Calculated properties

Mg-Pd-In compound MgPd2In (space group P4/mmm)
functional: r2SCAN
Pd 4d partial density of states at the Fermi level per eV per Pd atom: 0.23
In 5s partial density of states at the Fermi level per eV per In atom: 0.092
In 5p partial density of states at the Fermi level per eV per In atom: 0.42

CsReO2Cl4 (space group P2_1/c)
functional: r2SCAN with spin–orbit coupling
spin-orbit-induced spin splitting in the valence band: 0.00 meV
linear spin-splitting coefficient for holes: 0.00 eV Å
conduction-band spin splitting: 0.00 meV
CB spin-splitting coefficient α: 0.00 eV Å

La-Rh-Pd compound La2RhPd (space group C2/m)
functional: r2SCAN
worst-axis ρ_0λ: 18.8 ×10⁻¹⁶ Ω m²

Li-Cd-Sn compound Li4Cd2Sn (space group R-3m)
functional: r2SCAN
shortest Li–Li distance: 2.82 Å
nearest-neighbour Li–Cd distance: 2.85 Å
nearest-neighbour Cd–Sn distance: 2.89 Å

patronite VS4 (space group C2/c)
functional: r2SCAN+rVV10
splitting between the top valence band and the next same-spin band: 0.00 eV

NaInGe2Cl8 (space group P-1)
functional: HSE06
calculated E_gap: 3.8 eV

Cr2(PO4)I (space group P2_1/c)
functional: r2SCAN+U
electron effective mass m_n* (density of states): 9.2 m_0
CB effective density of states at 300 K: 7e+20 cm⁻³
separation between the lowest conduction band and the next one of the same spin: 0.00 eV
hole effective mass m_h*: 19 m_0
density-of-states mass m_d* for holes: 11 m_0
effective density of states at the valence band edge at 300 K: 9.2e+20 cm⁻³

C13H14O3 (space group P-1)
functional: r2SCAN+rVV10
electron band mass: 3.90 m_0

iron iridium antimonide (FeIrSb6) (space group C2/m)
functional: r2SCAN+rVV10
average Bader volume of Fe: 13.6 Å3
average Bader volume of Ir: 22.5 Å3
average Bader volume of Sb: 26.5 Å3

Nb-Co-Ga compound Nb2Co3Ga (space group P6_3/mmc)
functional: r2SCAN with spin–orbit coupling
MAE density: -1.97 MJ/m³
magnetocrystalline anisotropy (MCA): -0.34 meV per magnetic atom
spin magnetisation: 0.91 T

Zr-V-Au compound Zr2VAu (space group P4/mmm)
functional: r2SCAN
density of states at the Fermi level with spin-orbit coupling: 0.70 per eV per atom

Ba2CrNpO6 (space group Fm-3m)
functional: r2SCAN+U
E_form: -3.2 eV per atom